Calculated properties

HSE03 predicts that Pd1 Pt1 S2 in I4$_1$22, No. 98 has a calculated energy gap of 1.0 eV. PBEsol+DMFT gives CoPd3 in P4/mmm (-1% biaxial strain in the (001) plane) a calculated energy gap of 0.0 eV. HSE06 gives Ga2 Nb1 O8 Ta1 in Cm, No. 8 a calculated energy gap of 5.2 eV. r²SCAN predicts that La1 O1 Sb1 Ta1 in P4/nmm, No. 129 has a calculated energy gap of 0.0 eV. GW (G0W0@HSE06) gives Fe1 P1 Te1 in P2$_1$/c, No. 14 a calculated energy gap of 1.8 eV. PBE0 predicts that Cd2 Hg1 Mg1 Te4 in Pm, No. 6 (at 2 GPa) has a calculated energy gap of 2.1 eV. PBE0 predicts that Ruddlesden-Popper Ba2ZrO4 in I4/mmm (+6.75% shear strain between [110] and [001]) has a calculated energy gap of 5.3 eV. DSH gives AlN (aluminum nitride) in R3m, No. 160 (+1.6% uniaxial strain along [0001], other dimensions held) a calculated energy gap of 6.3 eV. When unstrained AlN (P63mc) is measured, the band gap is 6.0 eV (direct).